Computed values

formula & symmetry & case & method & remark & result \\
\hline
Mn-Ru-Al compound MnRu₅Al₁₀ & I4mm, no. 107 & - & PET-OMat-S (machine-learned potential) & - & speed of sound (shear waves, polycrystal) 3.833 km/s; elastic-constant Debye temperature TD 528.0 K \\
Sc₄In₂O (scandium indium oxide) & I4/mmm, no. 139 & (001) slab, 22.6 Å film & WC & doubtful: it includes the strain energy of another functional's geometry & surface energy γ 0.78 J/m^2 \\
CsGaBiH & P3m1 & (11-20) surface, 6.8 Å film & DFT-PBEsol & - & electron affinity (EA) 2.59 eV \\
Ba₂NCl & R3̄m, no. 166 & - & optB86b-vdW & - & calculated widest gap in the density of states around EF 1.030 eV; calculated energy gap between occupied and unoccupied states 1.030 eV \\